At the r2SCAN level, the recoil ejection of O from the surface of bare anatase TiO2(101) (kick along the outward normal to the O atom, which has 2 O-Ti bonds to the surface and is outermost, 1.16 nm² cell at 0 K) shows a mean length of its O–Ti bonds with the surface prior to the kick of 1.84 Å, a Bader effective charge of the struck oxygen atom before momentum transfer of -1.00 e and an avg. Bader charge (bonded Ti neighbors, pre-kick) of 2.24 e.